Sc2Ti2Ir3 (space group C2/m) by DFT (LDA) -> D(E) averaged from about 0.4 eV below to about 0.4 eV above E_F 0.502 states/eV per atom
Ag3Ga2AlSe6 (space group I-4), Hg(Ga) (site 2 of 3), 1 out of 4 by DFT-r2SCAN (remark: doubtful: the moment doesn't fit the electron count, so bands are partly filled on this k-mesh) -> net μ_spin per cell 0.562 μB, maximum atom-resolved spin moment 0.053 μB
ZrPbO4 (space group C2/c), S(O), 1 out of 16 by HISS -> calculated largest E_g near the Fermi energy 3.476 eV, calculated E_gap (HOMO-LUMO) 3.476 eV
Rb2Li4SbBi (space group Pmm2), neutral Va(Rb) (site 2 of 2), 32-atom cell, chemical potentials of the pure elements by WC (remark: doubtful: it includes the strain energy of another functional's geometry) -> formation energy E_f 1.99 eV
LiMg2Ni3H9 (space group P-3m1) by mBEEF -> D(E) averaged from about 0.4 eV below to about 0.4 eV above E_F 0.132 states/eV per atom
Al2SiTe (space group I-42d) by HISS -> calculated direct gap E_g,dir 1.820 eV, hole effective mass m_h* harmonically averaged over directions 0.274 m₀
VHfTaO6 (space group P42nm), (100) surface, 7.1-Å-thick slab by DFT-HSE06 -> avg. NN distance r_NN 1.919 Å, height difference between the highest and lowest nuclei in the film 6.767 Å, shortest interatomic contact 1.824 Å
BaSnBi2, thin (001)-oriented layer, film thickness ~9 Å, plane indexed on the ordered lattice, Sb replacing the outermost Bi atoms by DFT-r2SCAN -> D(E) averaged from about 0.2 eV below to about 0.2 eV above E_F 0.334 states/eV per atom
MgHfNiZn (space group F-43m), (110) surface, 8.9-Å-thick slab by DFT-r2SCAN -> specific surface energy 1.60 J/m^2
YAgCu (space group I4mm) by DFT-r2SCAN -> a-axis lattice constant 3.577 Å, unit-cell edge length c 9.103 Å, mass per unit volume 7.422 g/cc, avg. NN distance r_NN 2.878 Å, shortest interatomic contact 2.869 Å
anticotunnite Cs2S, (110) surface, 13.5-Å-thick slab by rev-vdW-DF2 (remark: doubtful: it includes the strain energy of another functional's geometry) -> specific surface energy 0.27 J/m^2
Mg2Cd3S3Se2 (space group Cm), N(S) (next to 1 Cd and 3 Mg), 1 out of 9 by DFT-r2SCAN (remark: doubtful) -> energy of substitution 4.15 eV
PbCdSn2Se2S2 (space group C2/m) by DFT-r2SCAN -> G_H 22.68 GPa, VRH Young's modulus 57.29 GPa, highest zone-center phonon frequency of the computed cell 219.5 1/cm, ν_H 0.263, polycrystalline longitudinal sound velocity 3.350 km/s, transverse elastic wave velocity in the polycrystal 1.900 km/s
TiNbC (space group R3m), Si substituting for C (site 2 of 2), 1 in 8 by DFT-HSE06 (remark: doubtful: it includes the strain energy of another functional's geometry) -> energy of substitution 3.11 eV
MoNi2Zn (space group P4/mmm), (110) surface, 9.3 Å film by DFT-HSE06 -> calculated E_g 0.00 eV
Ti2AgCu3 (space group P3m1) by DFT-r2SCAN -> ΔH_f 0.15 eV per atom
Cd5HgSeTe5 (space group P3m1), Sb(Hg), 1 out of 4 by DFT-HSE06 (remark: doubtful: a missing or small moment may come from starting with too little spin, or none) -> calculated largest E_g near the Fermi energy 0.676 eV, calculated E_gap (HOMO-LUMO) 0.000 eV, net μ_spin per cell 0.000 μB, maximum atom-resolved spin moment 0.000 μB
LaPdGe2 (space group Cmcm), (001) surface, 6.6-Å-thick slab by HISS -> calculated E_g 0.00 eV
Au6Ag2In (space group C2/m) by DFT-r2SCAN -> a-axis lattice constant 9.169 Å, unit cell dimension b 4.228 Å, unit-cell edge length c 8.699 Å, mass per unit volume 15.63 g/cc, avg. NN distance r_NN 2.877 Å, β (conventional cell) 107.6 °
Cd2TeSe (space group P-4m2) by BLYP (remark: doubtful: the gap is so narrow that the bands may be inverted) -> hole effective mass m_h* harmonically averaged over directions 0.082 m₀
Cr3N2 (space group C2/m), O(N) (site 2 of 3), 1 out of 18 by DFT-r2SCAN -> energy of substitution -0.87 eV
ScHfPd4Ga2 (space group P-6m2), neutral O(i), 32-atom host supercell by DFT (LDA) -> D(E) averaged from about 0.4 eV below to about 0.4 eV above E_F 0.513 states/eV per atom
YMn2O6 (space group P-31m), Cd(Mn), 1 out of 6 by DFT-PBEsol -> D(E) averaged from about 0.4 eV below to about 0.4 eV above E_F 0.500 states/eV per atom, spin polarisation near the Fermi level 95.78 %, net μ_spin per cell 10 μB, maximum atom-resolved spin moment 1.978 μB
Ti5WCo4 (space group P4/mmm) by DFT-HSE06 (remark: doubtful: it includes the strain energy of another functional's geometry) -> ΔH_f -0.05 eV per atom